Crystal	Case	Method	Remark	Result
amorphous SiO2 surface at a coverage of 4.1 OH per nm²	surface O atom (bonded to Si, and to Si of the adsorbate; 0.5 Å below the adsorbate-free surface's top heavy atom) beside reacted SiH3(NiPr2) (split into C6H16NSi (on O) and H (on Si)), adsorbed at a surface density of 0.69 × 10¹⁴ per cm²	PBEsol ΔSCF on r2SCAN+rVV10 geometries	its lab check passed, but had no case like this; one small patch, and a learned potential made the glass; the surface is metastable, as it has a lower form; other products may be lower	O 1s core-level binding energy (CLBE, from the surface's pre-adsorption vacuum level, aligned to one measured peak) 538.13 eV; O 1s binding energy shift relative to the substrate peak -0.03 eV
amorphous Al2O3 surface at a coverage of 7.2 OH per nm²	surface O atom (bonded to H and Al, and to Sn of the adsorbate; 0.2 Å below the adsorbate-free surface's top heavy atom) beside intact adsorbed SnCl4, adsorbed at a surface density of 0.90 × 10¹⁴ per cm²	r2SCAN ΔSCF on r2SCAN+rVV10 geometries	its lab check passed, but had no case like this; one small patch, and a learned potential made the glass; the surface is metastable, as it has a lower form	O 1s core-level binding energy (CLBE, from the surface's pre-adsorption vacuum level, aligned to one measured peak) 537.52 eV; O 1s binding energy shift relative to the substrate peak 1.49 eV; initial-state contribution to the O 1s core-level shift relative to the substrate peak 1.13 eV; final-state component of the O 1s CLS (referenced to the substrate line) 0.36 eV
hydroxylated m-HfO2(-111) slab with 2.3 singly coordinated and 2.3 bridge-bonded OH groups per nm² of surface	surface O atom (bonded to 3 Hf, and to Hf of the adsorbate; 1.2 Å below the adsorbate-free surface's top heavy atom) beside the adsorbed product of the step (O)2Hf(NMe2)2* + H2O → (O)2Hf(NMe2)(OH)* + HNMe2 (earlier: Hf(NMe2)4 binds at O-H and loses NMe2 as HNMe2, then the grafted group loses NMe2 as HNMe2 to another O-H), adsorbed at a surface density of 0.76 × 10¹⁴ per cm²	PBEsol ΔSCF on r2SCAN+rVV10 geometries	its lab check passed, but had no case like this; the product may have lower forms	O 1s core-level binding energy (CLBE, from the surface's pre-adsorption vacuum level, aligned to one measured peak) 535.30 eV; O 1s binding energy shift relative to the substrate peak -0.04 eV
bare a-InGaZnO4	surface O atom (bonded to Ga and 2 Zn; 2.6 Å below the adsorbate-free surface's top heavy atom) beside intact adsorbed Ru(EtCp)2, adsorbed at a surface density of 0.86 × 10¹⁴ per cm²	r2SCAN ΔSCF on r2SCAN+rVV10 geometries	its lab check passed, but had no case like this; one small patch, and a learned potential made the glass; a bond of the surface opens	O 1s core-level binding energy (CLBE, from the surface's pre-adsorption vacuum level, aligned to one measured peak) 535.65 eV; O 1s binding energy shift relative to the substrate peak -0.38 eV; initial-state contribution to the O 1s core-level shift relative to the substrate peak -0.36 eV; final-state component of the O 1s CLS (referenced to the substrate line) -0.02 eV